When the (100) surface of CaFe2PAs (space group I4mm, no. 107) (d_slab = 5.9 Å) is calculated with DFT (PBE) (remark: doubtful), the average nearest-neighbour interatomic distance is 2.356 angstrom, the film thickness (nucleus to nucleus) is 4.167 angstrom and the shortest interatomic contact is 2.108 angstrom.
We ran DFT (PBE) on a (010) film of ZrNi (about 10 Å thick, with Hf for the outermost Zr) and found that its average nearest-neighbour interatomic distance is 2.638 angstrom, its thickness between the outermost atoms is 7.532 angstrom and its nearest-neighbour distance from a substitution site to the rest of the slab is 2.655 angstrom.
When the (110) surface of CoPd2Ni (space group Pmm2, no. 25) (d_slab = 4.3 Å) is calculated with DFT (PBEsol), the average nearest-neighbour interatomic distance is 2.439 angstrom, the film thickness (nucleus to nucleus) is 2.230 angstrom and the shortest interatomic contact is 2.349 angstrom.
We ran DFT (PBE) on the (100) surface of BiSi2NbO8 (space group I-4m2, no. 119) (d_slab = 6.9 Å) and found that its average nearest-neighbour interatomic distance is 1.730 angstrom, its film thickness (nucleus to nucleus) is 5.898 angstrom and its shortest interatomic contact is 1.603 angstrom.
When the (010) surface of GeSiO4 (space group Pc, no. 7) (d_slab = 5.1 Å) is calculated with DFT (PBEsol), the average nearest-neighbour interatomic distance is 1.652 angstrom, the film thickness (nucleus to nucleus) is 2.841 angstrom and the shortest interatomic contact is 1.613 angstrom.
We ran r2SCAN meta-GGA on the (11-20) surface of Cd2SSe (space group R-3m) (5.9 Å film) and found that its average nearest-neighbour interatomic distance is 2.713 angstrom, its film thickness (nucleus to nucleus) is 4.037 angstrom and its shortest interatomic contact is 2.665 angstrom.
When the (100) surface of BaMnCoAs2 (space group I-4m2, no. 119) (d_slab = 8.0 Å) is calculated with DFT (PBE) (remark: doubtful), the average nearest-neighbour interatomic distance is 2.533 angstrom, the film thickness (nucleus to nucleus) is 6.544 angstrom and the shortest interatomic contact is 2.282 angstrom.
We ran DFT (PBE) on the (001) surface of ullmannite (NiSbS) (d_slab = 11.9 Å) and found that its average nearest-neighbour interatomic distance is 2.392 angstrom, its film thickness (nucleus to nucleus) is 10.56 angstrom and its shortest interatomic contact is 2.286 angstrom.
We ran DFT (PBEsol) on the (11-20) surface of In2CO (space group P-6m2) (5.8 Å film) and found that its average nearest-neighbour interatomic distance is 2.175 angstrom, its film thickness (nucleus to nucleus) is 4.215 angstrom and its shortest interatomic contact is 2.135 angstrom.
We ran DFT (PBEsol) on the (100) surface of C54-TiSi2 (d_slab = 6.0 Å) and found that its average nearest-neighbour interatomic distance is 2.472 angstrom, its film thickness (nucleus to nucleus) is 4.678 angstrom and its shortest interatomic contact is 2.436 angstrom.
When the (110) surface of Co2FeAl (space group Fm-3m) (8.0 Å film) is calculated with DFT (PBEsol), the average nearest-neighbour interatomic distance is 2.377 angstrom, the film thickness (nucleus to nucleus) is 6.216 angstrom and the shortest interatomic contact is 2.350 angstrom.
When the (11-20) surface of ZrTiCS (space group R3m, no. 160) (d_slab = 6.7 Å) is calculated with DFT (PBE), the average nearest-neighbour interatomic distance is 2.214 angstrom, the film thickness (nucleus to nucleus) is 5.501 angstrom and the shortest interatomic contact is 2.077 angstrom.